Calculated properties

Ni3Pt2Cu [C2/m, no. 12]; DFT-r2SCAN; abs(m_spin) on Pt (SOC): 0.28 μB; total spin magnetic moment with spin-orbit coupling: 2.91 μB per formula unit
Ag3GaS3 [P21/c, no. 14]; r2SCAN shifted to the HSE06 gap; refractive index n_b at 589 nm: 2.83; RI at 589 nm (almost normal to the bc plane): 2.83; refractive index n for 589 nm light polarised at 9° to the c axis: 3.07
CsYCoS3 [Cmcm]; DFT-r2SCAN; mean atomic spin moment of cobalt including its induced spin density: 2.87 μB
MgNiRh2 [P4/mmm, no. 123]; DFT-r2SCAN; average interband contribution to Im(ε) in the 800–2500 nm range: 68
BaRu3O12 [R3c, no. 161]; DFT-r2SCAN; V_zz(Ba): -7.14 ×10²¹ V/m²; asymmetry parameter of the electric field gradient at Ba: 0.00; Ba NQCC (absolute value): 40.8 MHz; Ba NQR frequency ν_NQR (highest line): 20.4 MHz; V_zz(Ru): -10.3 ×10²¹ V/m²; asymmetry parameter of the electric field gradient at Ru: 0.47
CaLaAgGa [F-43m, no. 216]; DFT-r2SCAN; small-sphere absorption in water over the 400–700 nm range: 25 μm²/μm³; small-sphere absorption in water over the 700–1350 nm range: 7.0 μm²/μm³
BaGa2I4 [C2/m, no. 12]; r2SCAN+rVV10; m_e*[010]: 0.28 m_0; effective electron mass in the c direction: 0.60 m_0; electron effective mass m* parallel to the reciprocal axis a*: 1.1 m_0
AuZr2O2 [I4/mmm, no. 139]; DFT-r2SCAN; minimum zirconium–oxygen bond distance d_min: 2.16 angstrom; minimum gold–zirconium bond distance d_min: 3.08 angstrom